According to rev-vdW-DF2, ScGa3Se4Te2 [C2] (remark: doubtful: the cell and its end members may not have kept one structure) has an energy of mixing from Sc2Se2Te and Ga2Se2Te in the Immm structure of 55.05 meV/atom.